Simulation summary

Within r2SCAN+rVV10 with HSE06 band edges, a W interstitial defect (W_i) in BiSbTe3 (space group P2/m) (alloy with an ordered atomic arrangement) (remark: a lower state may be missing; a further charge may be stable; this method missed its lab check) is found to have a minimum stable charge q_min of 0.00 e.
Ba-site Mo (MoBa) in tetragonal BaO3Ti (space group P4mm) was studied in r2SCAN with HSE06 band edges (remark: the perfect host is probably unstable at 0 K; a lower state may be missing; a further charge may be stable), where its minimum stable charge q_min equals 0.00 e.
Within DD-RSH-CAM, C on Pb's site in rock-salt PbSe (space group Fm-3m) (remark: a lower state may be missing; a further charge may be stable; this method missed its lab check) is found to have a minimum stable charge q_min of 0.00 e.
Ga-site vanadium in α-Ga2O3 (space group R-3c) was studied in HSE06 (remark: a charge may not be stable; this method missed its lab check), where its minimum stable charge q_min equals -1 e.
Ga-site Rh (RhGa) in GaSb was studied in DD-RSH-CAM (remark: a charge may not be stable), where its minimum stable charge q_min equals -2 e.
Rh on Li's site in ferroelectric LiTaO3 (space group R3c) was studied in HSE06 (remark: a further charge may be stable), where its minimum stable charge q_min equals -2 e.
Within DD-RSH-CAM, Mo-site Ge (GeMo) in 2H-MoTe2 (remark: a charge may not be stable) is found to have a minimum stable charge q_min of -2 e.
Y-site Cr (CrY) in yttrium aluminum garnet (Al5O12Y3) was studied in r2SCAN with HSE06 band edges (remark: a further charge may be stable; this method missed its lab check), where its minimum stable charge q_min equals -1 e.
Al on La's site in cubic La2O3 (space group Ia-3) (on the 24d site with 6 O neighbours at a mean 2.45 Å) was studied in r2SCAN with HSE06 band edges (remark: a charge may not be stable; a further charge may be stable), where its minimum stable charge q_min equals -2 e.
An As interstitial defect (As_i) in cubic SZn was studied in DD-RSH-CAM (remark: a lower state may be missing; a further charge may be stable; this method missed its lab check), where its minimum stable charge q_min equals -1 e.
Within HSE06, interstitial Ag in InAl3P4 (space group P-43m) (an ordered alloy) (remark: a lower state may be missing; a charge may not be stable; this method missed its lab check) is found to have a minimum stable charge q_min of -1 e.
Within DD-RSH-CAM, a Pd interstitial defect (Pd_i) in α-GeSe (space group Pnma) (remark: a lower state may be missing; a further charge may be stable; this method missed its lab check) is found to have a minimum stable charge q_min of 0.00 e.